First-principles data

According to HSE06, Na6MgCH4I8 (F-43m) has a calculated least direct gap of 4.62 eV.
According to HSE06, YBi2O4Br (P4/mmm) has a calculated least direct gap of 2.76 eV.
According to HSE06, NaScS2 (sodium scandium sulfide) (#227) has a calculated least direct gap of 2.58 eV.
At the HSE06 level, KSeO2Cl (P21/m) shows a calculated least direct gap of 2.85 eV.
According to HSE06, LiAuF2 (R-3m) has a calculated least direct gap of 3.54 eV.
At the HSE06 level, AgI3 (silver iodide) (#166) shows a calculated least direct gap of 0.74 eV.
At the r2SCAN level, Tl4BSe3Cl (#160) shows a calculated least direct gap of 1.80 eV.
At the r2SCAN+rVV10 level, hydrogen iodide (#81) shows a calculated least direct gap of 4.00 eV.
According to HSE06, MgSnGeTe3 (#156) has a calculated least direct gap of 0.86 eV.
According to r2SCAN, vacancy-ordered double perovskite thallium hexachlorozirconate (#225) has a calculated least direct gap of 3.87 eV.
According to HSE06, Mg2H2Te (P-3m1) has a calculated least direct gap of 3.34 eV, a density of 3.51 g/cm³ and an energy above competing phases of 178 meV/atom.
At the HSE06 level, sodium hexafluorohafnate(IV) (#136) shows a calculated least direct gap of 9.39 eV.